DFT results

## Ga diffusion in bulk hcp Ru
RPBE results
remark: the same calculation in r2SCAN missed its lab check
migration barrier of the pair of substitutional Ga and a vacancy on Ru sites: 2.02 eV